Sr2LaNbO6 (P4/mmm) | PBE | volume 16.4 Å³ per atom
Li4Fe3NiO8 (R-3m), -2.4% biaxial strain parallel to (0001) | PBEsol | strain normal to the (0001) plane 1.716 %